Computed values

We ran r2SCAN on an O atom (bonded to 1 In, 1 Ga and 2 Zn; 3.93 Å from the defect) at interstitial H (charge +1; as a hydroxyl; nearest metals Ga at 2.5 Å, Zn at 2.5 Å, Zn at 2.7 Å, Ga at 2.7 Å and Ga at 2.8 Å) in a-InGaZnO$_{4}$ (remark: not checked against measurements; a learned potential made the glass; includes a lasting rearrangement of the glass; without the cell's charged background, about 0.2 eV higher per unit of positive charge; with the core hole its sign may differ) and found that its initial-state O 1s binding energy relative to the average for oxygen in the defect-free film is 0.36 eV and its initial-state contribution to the O 1s binding energy shift, referenced to the same atom with no defect present is 0.02 eV.